Q: What does SOGGA11 give for Ca10CuAg (I4/mmm) ((110) biaxial strain, ε = +2.4%)?
A: The electronic DOS in a window of about ±0.4 eV centered on the Fermi energy is 1.087 states/eV per atom, the strain-induced change in total energy is 4.321 meV per atom and the average in-plane stress (σxx + σyy)/2 (tensile > 0) is 0.830 GPa.

Task: estimate the hybrid DFT (HSE06) result for ScIn2AlO6 (C2/m).
Answer: lattice constant a 9.264 Å, b-axis length 5.454 Å, unit-cell edge length c 5.163 Å, ρ 6.008 g/cm3, average nearest-neighbor distance 1.958 Å and ∠(a, c) of the conventional cell 122.6 degrees

Q: What does r²SCAN+D3(BJ) give for Se2O (C2) (remark: doubtful: it relaxed to a cell whose proportions differ from the given one's by over 8%)?
A: The volume is 20 Å³ per atom.

Task: estimate the optB88-vdW result for CaAgIn2 (R3m).
Answer: volume 26 Å³ per atom

Task: estimate the hybrid DFT (HSE06) result for W3VSi2C6 (P3m1) (under 5 GPa).
Answer: volume 11 Å³ per atom

Q: What does SevenNet-0 (machine-learned potential) give for ordered Hf1.5Zr0.5N (Amm2)?
A: The lowest Γ-point phonon frequency excluding acoustic modes (imaginary reported as negative) is -26.90 cm-1.

Q: What does DFT (r2SCAN) give for ordered Mg0.5Cd0.5PbN2 (I-4) (remark: without LO-TO splitting)?
A: The highest optical phonon frequency at Γ is 544 cm-1.

Task: estimate the hybrid DFT (HSE06) result for YRhAgZn (F-43m).
Answer: electronic DOS in a window of about ±0.2 eV centered on the Fermi energy 0.481 states/eV per atom, mean carrier speed at the Fermi energy 6.417 10⁵ m/s, stiffness matrix element C11 100.3 GPa, stiffness matrix element C12 101.6 GPa and stiffness matrix element C44 6.22 GPa

Q: What does Stillinger-Weber (force field) give for Cd3S2Te (I-4m2)?
A: The ω_max(Γ) of the simulation cell is 372.9 cm-1.

Q: What does SevenNet-l3i5 (machine-learned potential) give for cubic antiperovskite Sr3GeO (Pm-3m) (remark: without LO-TO splitting)?
A: The highest optical phonon frequency at Γ is 258 cm-1.

Task: estimate the DFT-PBEsol result for TiCu3 (P4/mmm).
Answer: compression modulus 146 GPa

Task: estimate the hybrid DFT (HSE06) result for YPt3P (P4mm) ((001) biaxial strain, ε = -2%) (remark: without LO-TO splitting).
Answer: highest optical phonon frequency at Γ 458 cm-1

Task: estimate the HSE03 result for HfNbO4 (I-4m2).
Answer: calculated band gap Eg 0.0 eV

Task: estimate the DFT (r2SCAN) result for Cu2CdSnSSe3 (Cm) (uniaxial strain ε = +2% along [010]).
Answer: distance from copper to the furthest atom in its first coordination sphere 2.467 Å and average transverse strain -0.652 %

Task: estimate the optB88-vdW result for Ba2Sr2Mg4Si3Ge (I4mm) (remark: doubtful: it includes the strain energy of another functional's geometry).
Answer: E_f -0.5 eV per atom

Q: What does DFT (r2SCAN) give for Ta2WVC2 (Pm)?
A: The resistivity ρ at 300 K is 19 μΩ·cm.